Compound; System; Method; Remark; Largest recoil energy imparted to any one oxygen atom of the target [eV]; Largest recoil energy imparted to any one silicon atom of the target [eV]; Largest recoil energy imparted to any one hydrogen atom of the target [eV]
amorphous SiO2 with 1.4 free OH per nm²; one impact of a neutral 25 eV Kr atom, incident along the normal, aimed at a point 0.1 Å from the highest Si atom, on a line that passes 1.28 Å from O at the top and 1.96 Å from H 0.1 Å above the top, slab at 0 K; r²SCAN molecular dynamics; "the total energy wasn't well conserved; one trajectory, not a mean; a learned potential made the glass"; 4.39; 4.10; 0.45